First-principles data

Formula	Symmetry	System	Functional	Remark	Result
clean (110) surface of molybdenum	-	trimethylgallium adsorbed on a full inhibitor layer of (dimethylamino)trimethylsilane (bound by SiMe3(NMe2) → SiC5H14N* + ½ H2; 2.0 per nm²), less one molecule per cell,, 1.54 nm² supercell	r2SCAN+rVV10	not checked against measurements	molecular adsorption energy (negative if bound) -1.96 eV
Pd2Si	P-62m	suspended 0.58 nm diameter [2-1-10]-oriented nanowire, 12 atoms/cell, cell formula Pd8Si4	RPBE on rescaled r2SCAN geometries	partly reconstructed from the ideal cut	Fermi-level density of states D(EF) after broadening (EF lying in the energy gap) 0.842 states/(eV atom)
dissociation of BH2N(C(CH3)(NCH(CH3)2))(CH(CH3)2)* into iPr-amd* and BH2* on the Co(0001) surface	-	iPr-amd: N,N'-diisopropylacetamidinate	rev-vdW-DF2	this method missed its lab check	activation energy from the adsorbed reactant 1.00 eV; transition-state energy referenced to the vapor-phase reactant -1.28 eV
polar orthorhombic (Pca21) HfO2 with Ca on 3.12% of the cation sites and compensating vacancies on 1.56% of the O sites	-	(001) film at -2% biaxial strain, one quasi-random Hf31CaO63 cell, single domain, axis 1 the long one and 3 along the polarization as counted from fluorite	r2SCAN+rVV10	not checked against measurements	elastic modulus C11 459 GPa; elastic modulus C22 407 GPa; elastic modulus C33 429 GPa; elastic modulus C23 151 GPa; elastic modulus C13 147 GPa; elastic modulus C12 203 GPa
Si-O bond breaking by F⁻(aq) in SiO2 modeled as a Si(OH)3-OSiF3 cluster	-	associative pathway, 3 additional explicit waters, etchant concentration 1 mol/L	LC-ωPBE-D3(BJ)/SMD//B3LYP-D4	this method missed its lab check	reactant-complex free energy at 25 °C, referenced to the free reactants 11.1 kJ mol⁻¹; ΔG‡(TS1) vs. separated reactants (Si–F formation, 25 °C) 34.9 kJ mol⁻¹; ΔG of the adduct intermediate with respect to the separate reactants at 25 °C 6.9 kJ mol⁻¹; Gibbs energy of the Si–O cleavage transition state (TS2) at 25 °C measured from the reactants at infinite separation 34.3 kJ mol⁻¹; G_rel of the product complex (25 °C, reference: infinitely separated reactants) -2.7 kJ mol⁻¹
β-Si3N4(0001) with 6.0 OH/nm² and 6.0 NH/nm²	-	reaction Ru(acac)2(CO)2 → Ru(acac)2(CO)* + CO (Ru(acac)2(CO)2 = bis(acetylacetonato)dicarbonylruthenium), 1.50 nm² supercell	HSE06-D3(BJ)//r2SCAN+rVV10	not checked against measurements; the slab has a lower form	reaction energy from the separated reactants to the adsorbed products 0.10 eV; reaction energy from the separated reactants to the separated products 0.31 eV; by-product desorption energy 0.21 eV
quartz (SiO2)	P3221	Hf-vacancy pair (Hf_Si–V_O), charge -1, spin 1/2, about C1 symmetry, nucleus: O with 2 Si at 1.61 to 1.62 Å, 3.5 Å from the atom with the most spin	DD-PBE0 on HSE06 geometries	a lower, rearranged state exists	¹⁷O Fermi contact term -15.1 MHz; b(¹⁷O) in A∥ = a + 2b -1.09 MHz; ¹⁷O quadrupolar coupling constant CQ -5.47 MHz; spin density integrated over the atom's Voronoi cell 0.035 electrons
Ta3Al2C	P4132	r2SCAN structure	r2SCAN + spin-orbit coupling	-	ballistic conductance per unit area across the (001) plane 0.203 ×10¹⁵ S/m²; ballistic conductance per unit area across the (110) plane 0.193 ×10¹⁵ S/m²; ballistic conductance per unit area across the (111) plane 0.195 ×10¹⁵ S/m²
the gas-phase dissociative electron attachment e⁻ + AlH2(nPr) → AlH2 + nPr⁻	-	-	PBE0-D3(BJ)//ωB97X-D3(BJ)	not checked against measurements	thermochemical threshold at 0 K 3.29 eV
a-InGaZnO (In:Ga:Zn = 2:1:3)	-	In atom (bonded to 5 O; 3.60 Å from the defect) at an O vacancy holding one H (charge +1; as H on metal; the missing O was bonded to 1 In, 2 Ga and 1 Zn; nearest metals Ga at 1.8 Å, Zn at 2.0 Å, Ga at 2.3 Å, In at 2.6 Å and In at 3.3 Å)	r²SCAN	such values missed their lab check, which had only other elements; a learned potential made the glass	¹¹⁵In NQCC (C_Q) 240 MHz; quadrupolar asymmetry parameter ηQ 0.69
diamond cubic Si	-	Zr interstitial (Zr_i), charge +1, spin 3/2, about Td symmetry, nucleus: Si with 4 Si at 2.34 to 2.36 Å, 4.54 Å from the atom with the most spin, mean of 12 alike	HSE06	-	spin density integrated over the atom's Voronoi cell 0.013 electrons; s-projected spin magnetization within the atom's PAW sphere 0.001 electrons; site-projected net spin of p character (PAW sphere) -0.002 electrons; d contribution to the site's PAW-sphere spin magnetisation 0.002 electrons
SiOCN glass (H atomic fraction 11%, model stoichiometry Si40O40N18C10H14)	-	one triplet O2 molecule	r2SCAN+rVV10	not checked against measurements; the glass is a bond-switching model; the search can miss sites where the gas takes an electron or reacts; in some cells the barrier is only a lower bound for its path	median activation energy of permeability for 5 model cells (peak of the lowest-barrier path across the glass, gas-phase reference) 0.46 eV; ZPE-corrected Ea for permeation (energy maximum on the lowest-barrier route through the amorphous solid, relative to the free gaseous permeant, median of 5 cells) 0.50 eV; energy barrier for diffusion along the easiest path through the glass (highest point minus lowest-energy site, median of 5 supercells) 0.79 eV; E_top − E_site for diffusion, ZPE included (highest point of the easiest path through the glass above the lowest-energy site, 5-cell median) 0.81 eV
amorphous Ta2O5 with 4.7 OH/nm²	-	H2O adsorbed on a full inhibitor layer of bis(dimethylamino)dimethylsilane (bound by SiMe2(NMe2)2 + H* → SiC4H12N* + C2H7N; 3.1 per nm²), 1.27 nm² supercell	transition-state theory on rev-vdW-DF2//r2SCAN+rVV10	r2SCAN+rVV10 missed its lab check on layers' densities and losses; one patch of a glass that a learned potential made; the slab has a lower form	Arrhenius parameter Ea of molecular desorption at 250 °C 0.46 eV; base-10 logarithm of the rate constant for desorption of the intact molecule in s⁻¹ at 150 °C 10.7; base-10 logarithm of the rate constant for desorption of the intact molecule in s⁻¹ at 250 °C 11.8; base-10 logarithm of the rate constant for desorption of the intact molecule in s⁻¹ at 350 °C 12.4; base-10 logarithm of the rate constant for desorption of the intact molecule in s⁻¹ at 450 °C 12.9
pristine am-InGaZnO4 surface	-	O atom (bonded to H and C, and to Zn of the surface; donating an H bond to O) of intact adsorbed MeOH, adsorption density 0.86 nm⁻²	PBEsol ΔSCF on r2SCAN+rVV10 geometries	not checked against measurements; one small patch, and a learned potential made the glass	O 1s CLS (ref. O bonded to H and C in MeOH gas) -0.13 eV
surface step CH3CH(CH3)NCHCNC(CH2)CH2* + O* → CH3CH(CH2)NCHCNC(CH2)CH2* + OH* on the (111) face of nickel	-	-	r2SCAN+rVV10//rev-vdW-DF2	the same calculation in rev-vdW-DF2 missed its lab check; its magnetic state may differ from rev-vdW-DF2's	transition-state energy relative to the separately adsorbed reactants 1.27 eV
gas-phase dissociative ionization e⁻ + RuCp(SiH3)(CO) → RuCp(SiH3)⁺ (rearranged) + CO + 2 e⁻	-	-	B2GP-PLYP-D3(BJ)//ωB97X-D3(BJ)	not checked against measurements	thermochemical threshold at 0 K 9.58 eV
monoclinic As2Te3	-	O interstitial (O_i)	DD-RSH-CAM	this charge state isn't settled	distance between O and its nearest neighbor As in the 0 charge state 1.71 Å; distance between O and its nearest neighbor As in the -1 charge state 1.67 Å
non-crystalline In-Ga oxide of metal composition In:Ga = 2:1	-	O atom (bonded to 4 In; 2.72 Å from the defect) at an O vacancy holding two H (charge +2; as one H on metal and a hydroxyl; the missing O was bonded to 4 In; nearest metals In at 2.1 Å, In at 2.2 Å, In at 2.3 Å, In at 2.6 Å and In at 3.6 Å)	r²SCAN	such values missed their lab check; a learned potential made the glass	¹⁷O quadrupolar coupling constant C_Q -3.15 MHz; quadrupolar asymmetry parameter ηQ 0.75
interfacial Si in the Ru(0001)/β-Si3N4(0001) coincidence-lattice supercell	-	area per solute 1.58 nm², supercell with 25:3 surface cells, rotation angle 30°, in-plane strains in Si3N4 of 2.6% and 2.6%	RPBE	not checked against measurements; an idealized interface, with no sites tried inside the Si3N4	ΔE_seg for the most stable segregation site, bulk Ru substitutional reference (negative = attractive) -1.04 eV
reaction W((CH3)3CN)* → W(CH3C(CH2)(CH3)N)* + H* on Si-terminated tetragonal WSi2(112)	-	-	rev-vdW-DF2	this method missed its lab check	activation energy from the adsorbed reactant 1.87 eV
a-InGaZnO (In:Ga:Zn = 1:3:2)	-	Ga atom (bonded to 4 O; 2.70 Å from the defect) at interstitial H (charge -1; as H on metal; nearest metals In at 1.8 Å, Ga at 2.7 Å, Ga at 2.7 Å, Zn at 2.8 Å and Zn at 2.9 Å)	r²SCAN	such values missed their lab check; a learned potential made the glass; usually not the lowest form at this charge	⁷¹Ga quadrupole coupling constant (C_Q) -12.5 MHz; quadrupolar asymmetry parameter ηQ 0.46
4H-SiC	P63mc	Pt on Si's site, 4H polytype, hexagonal (h) Si site, charge -1, 3 unpaired electrons	HSE06	its small supercell probably lowers the symmetry; from a small supercell, whose images affect the defect strongly	distance between Pt and its 3 nearest C neighbours 2.06 Å; k_stretch(Pt–C) for the 3 nearest C atoms 9.6 eV/Å²; distance between Pt and its 4th closest C neighbour 2.08 Å; k_stretch(Pt–C) for the 4th nearest C 9.1 eV/Å²
O-site N in amorphous In-Ga mixed oxide ([In]:[Ga] = 1:1)	-	relative to half a molecule each of N2 and O2, electron chemical potential at the CBM, O site with original nearest neighbours Ga at 1.84, 1.84 Å and In at 2.18 Å	r²SCAN	a learned potential made the glass; not checked against measurements, and a related check on crystals missed; one site in one model; includes a lasting rearrangement of the glass	E_f (q = +1) 4.82 eV
free-standing (100) film of 3 cation layers cut from body-centred tetragonal (P42/mnm) AlN	-	orientation given in the axes of a 5.3 × 5.3 × 3.1 Å cell, both faces clean	r2SCAN+rVV10	not checked against measurements	cation interlayer distance d_1,2, counted from the surface and averaged over the two sides of the slab 2.446 Å